Simulation summary

At the DFT (r2SCAN) level, Os (P63/mmc) (remark: not checked against measurements) shows an area-normalized bulk ballistic conductance G_bal/A along [11-20] at 300 K of 1.17 ×10¹⁵ S/m².

At the DFT (PBEsol) level, a F–vacancy defect pair (F_O–Va_O) in MgO (in the lowest form on its migration path) (remark: a rival form or path lies close; not checked against measurements) shows a relaxation volume for q = +1, EF at the VBM of 4.9 Å3 and a ΔV_rel (q = +1, EF = EC) of 14.6 Å3.

At the scalar-relativistic LDA level, the Ni + W system (two neutral atoms in free space) (lowest electronic state found, relative to the separate atoms) (remark: not checked against measurements) shows an interatomic potential energy U(r) at r = 0.35 Å of 7373.7 eV, an interatomic potential energy U(r) at r = 0.4 Å of 4961.3 eV, an interatomic potential energy U(r) at r = 0.45 Å of 3453.4 eV, an interatomic potential energy U(r) at r = 0.5 Å of 2470.9 eV, an interatomic potential energy U(r) at r = 0.6 Å of 1318.8 eV and an interatomic potential energy U(r) at r = 0.7 Å of 710.3 eV.

According to PBEsol ΔSCF on r²SCAN+rVV10 geometries, a Cl atom (bonded to Ta; Cl-Ta 2.35 Å; one of 4 alike) of intact adsorbed TaCl5 on α-cristobalite SiO2(101) with 4.9 single silanols per nm² (coverage 0.61 per nm²) (remark: not checked against measurements) has an EB(Cl 2p3/2) − EB(Cl 2p3/2 of gaseous TaCl5, site bonded to Ta at 2.27 Å) of -1.50 eV.